We ran r2SCAN on Sr4Bi2O in P2_1/c and found that its volume is 33.8 Å³ per atom. When Bi2(TeO3)2IBr in P2_1/c is calculated with HSE06, the net magnetic moment is 0.00 μB per atom. We ran HSE06 on Tl2CaSe2 in P-3m1 and found that its theoretical least direct gap is 1.81 eV and its theoretical band gap with spin-orbit coupling is 1.13 eV. When NaAcMg4Zn12N12 in P1 is calculated with r²SCANh, the volume is 12.1 Å³ per atom.